Calculated properties

| Compound | Case | Theory | Remark | Average length of the bonds undergoing the stretching vibration [Å] | Axial component of the bond's Cartesian interatomic force constant [eV/Å²] |
|---|---|---|---|---|---|
| amorphous SiO2 with a surface OH density of 4.1 nm⁻² | band of the symmetric C-H stretch of CH3 bonded to O (3 modes per cell) at the reacting site after the step O-H* + Si(nPr)(OMe)3 → O-Si(OMe)3* + C3H8, 1.5 nm² cell | r2SCAN+rVV10 | one small patch, and a learned potential made the glass; the product may have lower forms | 1.093 | 29.9 |